Calculated properties

We ran r²SCAN+rVV10 on the reaction O-H* + AlMe2Cl → O-AlMeCl* + CH4 (first ligand exchange) on low-cristobalite SiO2(101) with 4.9 single silanol groups per square nanometre (1.63 nm² cell) and found that its length of the new Al-O bond in the product is 1.73 Å.
When the reaction O-H* + AlCl3 → O-AlCl2* + HCl (first ligand exchange) on OH-covered a-HfO2 with 6.7 OH nm⁻² (1.19 nm² cell) is calculated with r²SCAN+rVV10 (remark: one patch of a glass that a learned potential made), the length of the new Al-O bond in the product is 1.76 Å.